DFT results

| formula | symmetry | case | method | remark | result |
|---|---|---|---|---|---|
| RbHgBr₃ | Pm-3m | - | LDA (VWN) | - | density of states within about 0.2 eV of the Fermi level 0.188 states/eV per atom |
| CaFeIrGe₂ | I-4m2 | +1.5% biaxial strain in the (100) plane, other dimensions held | HISS | - | density of states within about 0.2 eV of the Fermi level 0.276 states/eV per atom; spin polarisation near the Fermi level 26.79 %; largest spin moment on one atom 3.291 μB |
| AuCu₂GaS₄ | I-42m | -2% biaxial strain in the (001) plane | AM05 | - | density of states within about 0.2 eV of the Fermi level 0.638 states/eV per atom |
| Pt3In | I4/mmm | +1.6% uniaxial strain along [110] | r²SCAN | - | density of states within about 0.2 eV of the Fermi level 0.833 states/eV per atom; mean Fermi velocity 3.533 10⁵ m/s; energy relative to the unstrained cell 1.640 meV/atom; uniaxial stress, positive in tension 1.913 GPa |
| Mn₂Ir₂Co₂GaSi | P-4m2 | - | r²SCAN | - | density of states within about 0.2 eV of the Fermi level 0.344 states/eV per atom; spin polarisation near the Fermi level 67.88 %; largest spin moment on one atom 3.520 μB; orbital moment of the most magnetic element 0.061 μB |
| MnGa₂Al₆ | P-62m | - | r²SCAN | doubtful | density of states within about 0.2 eV of the Fermi level 0.298 states/eV per atom |
| Ti₂Co₃Cu | R-3m | - | GGA-PBEsol | - | density of states within about 0.2 eV of the Fermi level 1.417 states/eV per atom; spin polarisation near the Fermi level -31.09 %; shear modulus (Hill average) 91.37 GPa; Young's modulus (Hill average) 236.7 GPa; elastic constant C11 344.2 GPa; elastic constant C12 147.9 GPa |
| RhPdAs | P4/nmm | +0.8% uniaxial strain along [100] | LDA | - | density of states within about 0.2 eV of the Fermi level 0.143 states/eV per atom; energy relative to the unstrained cell 0.434 meV/atom; uniaxial stress, positive in tension 1.189 GPa |
| La2Pd4Al3Si | P-4m2 | +0.8% biaxial strain in the (100) plane | r²SCAN+SOC | doubtful | density of states within about 0.2 eV of the Fermi level 0.582 states/eV per atom |
| TaNbCo₄ | F-43m | - | GGA-PBEsol | - | density of states within about 0.2 eV of the Fermi level 1.544 states/eV per atom |
| Zn3N2 | R-3c | - | TM | - | density of states within about 0.2 eV of the Fermi level 0.050 states/eV per atom |
| GeSeTe | - | 2D sheet, -0.5% biaxial strain in its plane | GGA-PBEsol | - | density of states within about 0.2 eV of the Fermi level 0.614 states/eV per atom; energy relative to the unstrained cell 0.778 meV/atom; mean in-plane stress, positive in tension -0.420 N/m |
| Ti₆CuTeSe | P-6 | - | HISS+SOC | - | density of states within about 0.2 eV of the Fermi level 0.323 states/eV per atom |
| HfTi₂N | Cmmm | - | LDA | - | density of states within about 0.2 eV of the Fermi level 0.431 states/eV per atom; mean Fermi velocity 3.593 10⁵ m/s |
| ScPtAuCu | Pmmm | +0.75% biaxial strain in the (001) plane | HSE | - | density of states within about 0.2 eV of the Fermi level 0.447 states/eV per atom; mean Fermi velocity 5.674 10⁵ m/s |
| Hf₂VSe₄Te₂ | C2/m | - | rev-vdW-DF2 | - | density of states within about 0.2 eV of the Fermi level 0.698 states/eV per atom |
| Ta2Hf5 | C2/m | on the lattice of Ta2Nb5 | r²SCAN | - | density of states within about 0.2 eV of the Fermi level 1.137 states/eV per atom |
| MgHg2SeTe2 | Immm | on the lattice of MgCd2SeTe2 | r²SCAN | - | density of states within about 0.2 eV of the Fermi level 0.389 states/eV per atom |
| Ca2MgAu4Ga3 | P-4m2 | - | r²SCAN+SOC | - | density of states within about 0.2 eV of the Fermi level 0.417 states/eV per atom |
| SrLa₂Cu₃Ag₃ | P-62m | - | TPSS | - | density of states within about 0.2 eV of the Fermi level 0.675 states/eV per atom |
| Cr5Ru3 | Cmmm | - | mTASK | doubtful | density of states within about 0.2 eV of the Fermi level 0.857 states/eV per atom; spin polarisation near the Fermi level 17.37 %; largest spin moment on one atom 3.426 μB |
| β-tin | I4₁/amd | +2.4% uniaxial strain along [001] | GGA-PBEsol | - | density of states within about 0.2 eV of the Fermi level 0.471 states/eV per atom; mean Fermi velocity 12.46 10⁵ m/s; uniaxial stress, positive in tension 1.641 GPa |
| Mo₂Cr₂C₃ | C2/m | -1.5% uniaxial strain along [010] | OFR2 | - | density of states within about 0.2 eV of the Fermi level 0.673 states/eV per atom |
| NbW₂S₄Se₂ | P-3m1 | - | r²SCAN+rVV10 | - | density of states within about 0.2 eV of the Fermi level 0.431 states/eV per atom |
| D022 TaAl3 | I4/mmm | - | LDA | - | density of states within about 0.2 eV of the Fermi level 0.169 states/eV per atom; mean Fermi velocity 3.219 10⁵ m/s |
| AgTmS₂ | R-3m | - | GGA-PBEsol | doubtful | density of states within about 0.2 eV of the Fermi level 2.190 states/eV per atom |
| CsCl-type iron monosilicide | - | -1.5% uniaxial strain along [001], other dimensions held | N12 | - | density of states within about 0.2 eV of the Fermi level 0.382 states/eV per atom; energy relative to the unstrained cell 3.834 meV/atom; uniaxial stress, positive in tension -7.076 GPa |
| Co5PtPdNi3 | Amm2 | - | HSE | - | density of states within about 0.2 eV of the Fermi level 0.323 states/eV per atom; spin polarisation near the Fermi level -37.20 %; largest spin moment on one atom 2.252 μB |
| TaP (tantalum phosphide) | Cmcm | +2% biaxial strain in the (001) plane, other dimensions held | LDA | - | density of states within about 0.2 eV of the Fermi level 0.466 states/eV per atom; mean Fermi velocity 5.016 10⁵ m/s; energy relative to the unstrained cell 16.01 meV/atom; mean in-plane stress, positive in tension 8.562 GPa |
| B2 NbRu | Pm-3m | - | LDA | - | density of states within about 0.2 eV of the Fermi level 1.546 states/eV per atom; mean Fermi velocity 3.375 10⁵ m/s |
| ScRh₄Al₃ | Pmmm | - | MS-PBEl | - | density of states within about 0.2 eV of the Fermi level 0.260 states/eV per atom |
| Pd₅SnTe₂ | I4/mmm | -1% biaxial strain in the (001) plane | OFR2 | - | density of states within about 0.2 eV of the Fermi level 0.331 states/eV per atom |